Simulation summary

## In-Ga-Zn oxide (amorphous, 3:2:1 metal atomic ratio), In atom (bonded to 5 O; 3.83 Å from the defect) at interstitial H (charge -1; as H on metal; nearest metals Ga at 1.5 Å, In at 2.3 Å, Ga at 3.4 Å, Ga at 3.7 Å and Zn at 3.8 Å)
HSE06 on r2SCAN geometries results
remark: such values missed their lab check, which had only other elements; a learned potential made the glass; usually not the lowest form at this charge; includes a lasting rearrangement of the glass
nuclear quadrupole interaction constant C_Q(¹¹⁵In): -221 MHz

## HfO2 [Pca21], Sc on Hf's site next to interstitial H, charge -2, C1 symmetry, local vibrational mode: the 3rd highest of 3
r2SCAN meta-GGA results
harmonic vibrational frequency: 1108 cm^-1
harmonic LVM frequency ω after D-for-H substitution at the defect: 840 cm^-1

## the reaction Si2Cl6* → SiCl2SiCl3* + Cl* on Si-terminated C54-TiSi2(111) precovered with 5.1 I per nm², 1.36 nm² cell
RPBE//rev-vdW-DF2 results
remark: the layer rearranges into a higher form than its reference, and a lower one may exist; only an estimate, as no saddle converged; it binds differently on the clean surface
ΔΔE_TS (covered − clean, each vs. gas phase): 2.75 eV

## diamond-cubic Ge [Fd-3m], B on Ge's site next to interstitial Li, at the measured lattice, charge 0, atom: Li with 1 B at 2.29 Å and 9 Ge at 2.53 to 2.91 Å, part of the defect
r2SCAN meta-GGA results
ground-state Bader charge of Li: 0.83 e

## fcc Ir Σ7(321)[1̄11] symmetric tilt GB with Ta solute, solute in place of Ir, solute density per area 1.21 nm⁻²
LAK + Landauer transport results
remark: the same calculation in r2SCAN missed its lab check on pure metals' clean boundaries; may not be converged
added area-specific resistance vs. the undoped boundary: 0.034 fΩ m²
specific resistance: 0.850 fΩ m²
average electron reflection coefficient: 62.6 %
Landauer G/A: 0.7365 ×10¹⁵ S/m²

## bare hexagonal La2O3(0001), band of the C-H stretch of CH3 bonded to N (the 2nd highest in wavenumber of 3 such; one mode per cell) at the reacting site after the step SiMe3(NMe2) → SiMe3* + NMe2*, 1.2 nm² cell
DFT (PBEsol) results
remark: not checked against measurements; the product may have lower forms; rough, from few k-points
in-plane infrared intensity Ix + Iy per cell: 290 km/mol

## c-In₂O₃, Be_In center, charge 0, spin 1/2, on the In site with 6 O at a mean 2.19 Å, about C1 symmetry, nucleus: In with 6 O at 2.09 to 2.21 Å, 2.18 Å from the atom with the most spin
r2SCAN on HSE06 geometries results
remark: a lower, rearranged state exists; the isotropic part lacks core polarization
isotropic hyperfine coupling constant a_iso for ¹¹⁵In: -114 MHz
¹¹⁵In anisotropic HF coupling A_aniso (A∥ = A_iso + 2A_aniso): -3.53 MHz

## SiO₂ (amorphous, ordinary density, from bond switching), one NO molecule, at one cell's bottleneck, in a ring of 7 Si and 7 O atoms, centred 2.37 Å from the nearest atom of the undisturbed glass, closest contact N to O 2.50 Å
transition-state theory on r2SCAN+rVV10 results
remark: not checked against measurements; the glass is a bond-switching model; the search can miss sites where the gas takes an electron or reacts; one of the path's saddles is unconfirmed, so the barrier may be too low; uncertain by an order of magnitude or more; a real film may be far more permeable
decadic logarithm of the gas permeability coefficient in mol·m⁻¹·s⁻¹·Pa⁻¹ for that cell at infinite dilution and 25 °C: -21.0
decadic logarithm of the gas permeability coefficient in mol·m⁻¹·s⁻¹·Pa⁻¹ for that cell at infinite dilution and 200 °C: -19.0
decadic logarithm of the gas permeability coefficient in mol·m⁻¹·s⁻¹·Pa⁻¹ for that cell at infinite dilution and 400 °C: -17.9
decadic logarithm of the gas permeability coefficient in mol·m⁻¹·s⁻¹·Pa⁻¹ for that cell at infinite dilution and 900 °C: -16.6

## interstitial oxygen in amorphous indium gallium oxide (In:Ga = 1:5)
DD-PBE0 results
remark: a learned potential made the glass; not checked against measurements; a lower hop is often missed
standard deviation over sites of the lowest single-hop barrier (charge -2, the spare oxide ion moves on): 0.32 eV

## tetragonal SrTiO3 [I4/mcm], Pt on Ti's site, charge -1, spin 1/2, about C1 symmetry, nucleus: O with 1 Ti at 1.81 Å, 1 Pt at 2.17 Å and 3 Sr at 2.53 to 2.91 Å, 2.17 Å from the atom with the most spin
HSE06 hybrid DFT results
remark: some of the distortion may be the host's own
¹⁷O HFC principal value Aii (lowest in magnitude): -117 MHz
intermediate-magnitude principal value of the ¹⁷O hyperfine tensor: -117 MHz
¹⁷O A-tensor eigenvalue of largest magnitude: -166 MHz
core contribution to the ¹⁷O Fermi contact term: 12.6 MHz

## cubic Y2O3 [Ia-3], Zn on Y's site, charge -2, spin 1/2, on the Y site with 6 O at a mean 2.28 Å, about C1 symmetry, nucleus: Y with 6 O at 2.25 to 2.36 Å, 3.15 Å from the atom with the most spin
DD-PBE0 on HSE06 geometries results
remark: this charge is never the stable one
net spin within the atom's Voronoi cell: 0.075 electrons

## extra Ni atom in amorphous SiOₓ with x = 1.5, q = +1, midgap Fermi level, mean over the most stable site in each supercell
PBEsol on r2SCAN geometries results
remark: not checked against measurements; the glass is a bond-switching model; this method may prefer other sites
solution energy referenced to bulk Ni: 2.83 eV
solution energy referenced to the isolated Ni atom: -2.63 eV

## corundum (Al₂O₃), (Si_Al + N_O) complex, charge +1, C1 symmetry, atom: the defect's Si, with 5 O and 1 N as neighbours
r2SCAN meta-GGA results
single-atom spring constant k_max along the stiffest direction with all other atoms clamped: 33.8 eV/Å²
self-force constant along the middle principal axis with the rest of the lattice frozen: 26.4 eV/Å²
on-site force constant along the softest direction (all other atoms fixed): 23.5 eV/Å²

## adsorbed Bi monomer on the clean (001) surface of beta-Mo₂N
transition-state theory on rev-vdW-DF2 results
remark: the same calculation in r2SCAN+rVV10 missed its lab check on barriers
per-path rate constant for hopping in the lowest-barrier direction at 25 °C: 7.2e-13 s⁻¹
per-path rate constant for hopping in the lowest-barrier direction at 100 °C: 6.4e-08 s⁻¹
per-path rate constant for hopping in the lowest-barrier direction at 250 °C: 0.028 s⁻¹
per-path rate constant for hopping in the lowest-barrier direction at 400 °C: 37 s⁻¹

## amorphous-phase Ti₇₂Si₁₈C₁₀, melt-quenched, frozen ions
LDA + Kubo-Greenwood on PBEsol geometries results
remark: the same calculation in r2SCAN missed its lab check on glasses; a learned potential made the glass
zero-temperature resistivity: 183 uOhm cm

## gaseous ScH(NEtMe)2, name: bis(ethylmethylamido)hydridoscandium
ωB97X-D3(BJ) results
ZPE: 6.164 eV